Q: What does HSE06 give for a nanosheet of NiI2 (remark: not the ground state)?
A: The electron affinity is 3.89 eV.

Q: What does revPBE give for a nanosheet of SnSb2S2Te2 (ε_biax = +0.5% in plane) (remark: doubtful)?
A: The electron affinity is 4.17 eV.

Task: estimate the PBEsol result for a nanosheet of Sn2S3Se (remark: doubtful).
Answer: electron affinity 5.79 eV

Q: What does PBE give for a sheet of SnLaSbTe4 (remark: doubtful)?
A: The electron affinity is 5.37 eV.

Task: estimate the PW91 result for a nanosheet of GeSb2Te4.
Answer: electron affinity 4.14 eV

Q: What does HSE06 give for a nanosheet of SnSe2?
A: The electron affinity is 5.02 eV.

Task: estimate the PBE0@PBE result for a nanosheet of BiSbS3 (remark: doubtful).
Answer: electron affinity 4.88 eV

Q: What does r2SCAN give for a nanosheet of ZnSnCl6?
A: The electron affinity is 4.64 eV.

Task: estimate the revPBE result for a nanosheet of HfO2.
Answer: electron affinity 2.98 eV

Q: What does PBE give for a nanosheet of LiAlCl4?
A: The electron affinity is 3.02 eV.

Task: estimate the LDA result for a sheet of BiSbSeTe2.
Answer: electron affinity 4.60 eV

Q: What does HSE06 give for a nanosheet of CaI2?
A: The electron affinity is 2.36 eV.